First-principles data

[vdW-DF2] Ba2CaCu2ZnO6 (No. 123), neutral O vacancy (V_{O}) (5-fold site), 48-atom cell: density of states within about 0.4 eV of the Fermi energy = 0.133 states/eV per atom
[AM05] RuNi4Al5 (P4/m), neutral Al vacancy (14-fold site), 30-atom cell: density of states within about 0.4 eV of the Fermi energy = 0.480 states/eV per atom
[r2SCAN+rVV10] HfNb2AlC2 (hafnium niobium aluminum carbide) (No. 194): density of states within about 0.4 eV of the Fermi energy = 0.280 states/eV per atom
[GGA-PBEsol] Rb2CoO3 (rubidium cobalt oxide) (No. 64) (remark: not the ground state): density of states within about 0.4 eV of the Fermi energy = 0.599 states/eV per atom, electron spin polarization in an energy window around EF = -34.22 %, largest on-site spin moment = 0.871 Bohr magnetons
[HSE06 hybrid DFT] intermetallic Pd7In (No. 225): density of states within about 0.4 eV of the Fermi energy = 0.911 states/eV per atom
[SOGGA] 1T-HfTe2 (P-3m1), Ta substituting for Hf, 1 in 9: density of states within about 0.4 eV of the Fermi energy = 0.342 states/eV per atom
[LDA (VWN)] intermetallic LaAc (No. 123): density of states within about 0.4 eV of the Fermi energy = 1.735 states/eV per atom
[r2SCAN meta-GGA] intermetallic Ti5Au2Al (No. 139), neutral Au vacancy (V_{Au}), 32-atom cell: density of states within about 0.4 eV of the Fermi energy = 1.052 states/eV per atom
[rVV10] D03 Fe3Ga (No. 225), Ge substitutional on Ga (Ge_{Ga}), 1 in 8: density of states within about 0.4 eV of the Fermi energy = 1.016 states/eV per atom, electron spin polarization in an energy window around EF = -30.89 %, total spin magnetic moment of the cell = 47.67 Bohr magnetons, largest on-site spin moment = 2.394 Bohr magnetons
[GGA-PBEsol] intermetallic Ta4NbW5 (No. 123): density of states within about 0.4 eV of the Fermi energy = 0.727 states/eV per atom
[TASK] TiAl7 (Fm-3m), neutral Al vacancy (next to 10 Al and 2 Ti), 32-atom cell: density of states within about 0.4 eV of the Fermi energy = 0.490 states/eV per atom
[HSEsol] intermetallic SrMgCu2 (No. 194): density of states within about 0.4 eV of the Fermi energy = 0.398 states/eV per atom
[r2SCAN meta-GGA] Cu11Ga3 (Pm), neutral Cu vacancy (site 3 of 6), 28-atom cell: density of states within about 0.4 eV of the Fermi energy = 0.296 states/eV per atom
[DFT-LDA] AlB2-type HfB2 (No. 191), Ni substitutional on Hf (Ni_{Hf}), 1 in 8: density of states within about 0.4 eV of the Fermi energy = 0.202 states/eV per atom
[r2SCAN+D3(BJ)] Ta4MoS3Se7 (No. 8), Sb substitutional on S (Sb_{S}) (site 1 of 3), 1 in 9: density of states within about 0.4 eV of the Fermi energy = 0.517 states/eV per atom
[BEEF-vdW] fluorite-type AuAl2, Hf substitutional on Au (Hf_{Au}), 1 in 16 (remark: doubtful): density of states within about 0.4 eV of the Fermi energy = 0.314 states/eV per atom
[r2SCAN meta-GGA] intermetallic Sc4AuZn3 (No. 123), Li substitutional on Zn (Li_{Zn}) (site 3 of 3), 1 in 12: density of states within about 0.4 eV of the Fermi energy = 0.677 states/eV per atom
[HISS] NbW3S7Se (No. 8), neutral S self-interstitial (S_{i}), 24-atom cell (remark: doubtful: the cells may differ in a second way, such as a distortion that only some of them made, so their differences needn't come from the stated change): density of states within about 0.4 eV of the Fermi energy = 0.166 states/eV per atom
[r2SCAN meta-GGA] fluorite PuO2, P substitutional on O (P_{O}), 12.5% P (remark: doubtful): density of states within about 0.4 eV of the Fermi energy = 0.407 states/eV per atom, electron spin polarization in an energy window around EF = 83.56 %
[HSE06 hybrid DFT] intermetallic Nb2Pd (No. 129): density of states within about 0.4 eV of the Fermi energy = 0.646 states/eV per atom
[HSE06 hybrid DFT] HfTi2VSi8 (hafnium titanium vanadium silicide) (No. 1), neutral Ti vacancy (Vac_{Ti}) (site 2 of 2), 36-atom cell: density of states within about 0.4 eV of the Fermi energy = 0.237 states/eV per atom
[r2SCAN+SOC] intermetallic Ca5MgGa2 (No. 69), Sr substitutional on Ca (Sr_{Ca}) (14-fold site), 1 in 20: density of states within about 0.4 eV of the Fermi energy = 0.824 states/eV per atom
[GGA-PBEsol] MnN (manganese nitride) (No. 139): density of states within about 0.4 eV of the Fermi energy = 0.543 states/eV per atom, largest on-site spin moment = 2.761 Bohr magnetons [lab value: MnN (θ, tetragonally distorted rocksalt, I4/mmm): ordered moment = 3.3 μB (for Mn, 298 K, neutron powder diffraction)]
[GGA-PBEsol] intermetallic Ru2Co4Cu (No. 156): density of states within about 0.4 eV of the Fermi energy = 1.038 states/eV per atom, electron spin polarization in an energy window around EF = -29.20 %, largest on-site spin moment = 1.681 Bohr magnetons
[r2SCAN meta-GGA] intermetallic Nb4NiCu3 (No. 25): density of states within about 0.4 eV of the Fermi energy = 0.651 states/eV per atom
[GGA-PBEsol] intermetallic ZrMnPt2 (No. 123), neutral Pt vacancy (V_{Pt}), 32-atom cell: density of states within about 0.4 eV of the Fermi energy = 0.608 states/eV per atom, electron spin polarization in an energy window around EF = -67.97 %, total spin magnetic moment of the cell = 22.63 Bohr magnetons, largest on-site spin moment = 3.042 Bohr magnetons
[r2SCAN meta-GGA] LuCuSi (lutetium copper silicide) (No. 194), Ca substitutional on Lu (Ca_{Lu}), 1 in 8: density of states within about 0.4 eV of the Fermi energy = 0.283 states/eV per atom
[GGA-PBEsol] intermetallic PdZn8 (No. 139), Ag substitutional on Zn (Ag_{Zn}) (next to 2 Pd and 10 Zn), 1 in 24: density of states within about 0.4 eV of the Fermi energy = 0.243 states/eV per atom
[HSE06 hybrid DFT] Hf4Zr2C3N3 (No. 25), neutral Hf vacancy (V_{Hf}) (site 4 of 4), 24-atom cell: density of states within about 0.4 eV of the Fermi energy = 0.115 states/eV per atom
[r2SCAN meta-GGA] Hf3Zr4N7 (hafnium zirconium nitride) (No. 12), neutral Hf vacancy (V_{Hf}) (site 1 of 2), 42-atom cell: density of states within about 0.4 eV of the Fermi energy = 0.282 states/eV per atom
[GGA-PBEsol] intermetallic Mg3HfCo8 (No. 156): density of states within about 0.4 eV of the Fermi energy = 1.142 states/eV per atom, electron spin polarization in an energy window around EF = -42.95 %, largest on-site spin moment = 1.287 Bohr magnetons
[HISS] Ta2Mo2S5Se3 (No. 156), Nb substitutional on Ta (Nb_{Ta}) (next to 3 S and 3 Se), 1 in 6: density of states within about 0.4 eV of the Fermi energy = 0.299 states/eV per atom